Compound  Space group  System  Method  Remark  Work function [eV]  expt.
Hf4AuS8  F-43m  (001) surface, 5.2 Å film  DFT-PBEsol  -  4.1  -
Fe3Mn(0001)  P6_3/mmc, hexagonal  d_slab = 7.8 Å  DFT-r2SCAN  -  4.6  -
CuAu2  -  slab model of the (001) surface, thickness ≈ 11 Å  DFT (LDA)  -  5.4  -
SnAuAg(110)  F-43m, cubic  d_slab = 11.3 Å  DFT-r2SCAN  -  4.5  -
ZrTi3Te8  -  As substituting for Te (next to 3 Ti) in a sheet, 1 in 24  r2SCAN+rVV10  doubtful  5.3  -
BaPt2GeBi(100)  P2_1/m, monoclinic  d_slab = 19.1 Å  DFT-PBEsol  -  3.7  -
Ga4Co5Mg(110)  P4/mmm, tetragonal  d_slab = 4.1 Å  DFT-HSE06  doubtful  4.2  -
SnGeSe3  P-31m  sheet, 1 layer  r2SCAN+rVV10  -  5.2  -
BiY4Mg3(11-20)  R-3m, rhombohedral  d_slab = 8.0 Å  DFT-r2SCAN  -  3.6  -
ZrKTe2(11-20)  R3m, rhombohedral  d_slab = 8.1 Å  optB88-vdW  -  3.5  -
PdTi5(110)  P4/mmm, tetragonal  d_slab = 6.1 Å  DFT-HSE06  -  4.0  -
Ru2BiO6  P-31m  (11-20) surface, 10.4 Å film  DFT-HSE06  -  5.5  -
AuGeTe4  -  slab model of the (100) surface, around 10 Å in thickness, indices relative to the ordered structure's axes, outermost Te exchanged for S  DFT-r2SCAN  -  5.9  -
MoTa2S5Se  Cm, monoclinic  2D sheet, 2L  MS1  doubtful  5.9  -
CuNi2Ge4(10-11)  R-3m, rhombohedral  d_slab = 9.8 Å  BEEF-vdW  -  4.8  -
W3B2  P4/mbm  (101) surface, 9.7 Å film  r2SCAN+SOC  -  4.3  -
CoMo4Ta5  -  slab model of the (110) surface, roughly 9 Å in thickness, outermost Co sites occupied by Pt  DFT-r2SCAN  -  4.8  -
CuYP  -  slab model of the (11-20) surface, around 8 Å in thickness, indices relative to the ordered structure's axes, outermost Cu exchanged for Ag  HISS  -  4.3  -
IrNbMg2(110)  F-43m, cubic  d_slab = 9.0 Å  r2SCAN+rVV10  -  4.0  -
Mn3Fe2Co  -  (010) film, about 8 Å thick (on the ordered crystal's own axes)  DFT-PBEsol  doubtful  5.0  -
ordered Sr0.5Ca0.5AuSn(11-20)  P-3m1, trigonal  d_slab = 9.6 Å  DFT-PBEsol  -  3.9  -
β-FeB(001)  -  d_slab = 5.9 Å  DFT (LDA)  -  4.9  FeB (Pnma): work function = 3.6 eV
NiIrSr2O6(100)  I4/m, tetragonal  d_slab = 8.2 Å  DFT-PBEsol  -  5.1  -
Cu3Au(100)  I4/mmm, tetragonal  d_slab = 7.4 Å  r2SCAN+SOC  -  4.6  -
Ni2CoMo3Si3(100)  Imm2, orthorhombic  d_slab = 5.5 Å  r2SCAN+rVV10  -  4.8  -
AlCuPd2(100)  I4/mmm, tetragonal  d_slab = 6.0 Å  vdW-DF2  -  4.6  -
ordered ScTe0.5S0.5(11-20)  P6_3/mmc, hexagonal  d_slab = 5.7 Å  DFT-r2SCAN  -  3.2  -
FeCoTe4  P2/m  sheet, 1 layer  DFT-r2SCAN  -  4.9  -
PdTa5(110)  P4/mmm, tetragonal  d_slab = 7.0 Å  DFT-HSE06  -  4.6  -
Sn3Cu2Au(10-10)  P-3m1, trigonal  d_slab = 7.3 Å  DFT-PBEsol  -  4.3  -
Ni3Co4(0001)  P6_3/m, hexagonal  d_slab = 7.9 Å  HSEsol  doubtful  4.8  -
Mg5Zr4  -  (101) film, about 8 Å thick ({103} on the underlying tetragonal axes)  DFT-r2SCAN  -  3.6  -